First-principles data

[PBE0] ordered Sn0.25Ge0.5Si0.25O2 (C2/m), chlorine incorporated on the oxygen sublattice (next to 2 Ge and 1 Si), dopant: Cl, 12.5%: calculated largest Eg near the Fermi energy = 1.740 eV, calculated energy separation between the highest filled and lowest empty states = 0.000 eV
[DFT-LDA] gold (remark: doubtful): electronic density of states near the Fermi level (within about 0.4 eV) = 0.258 states/eV per atom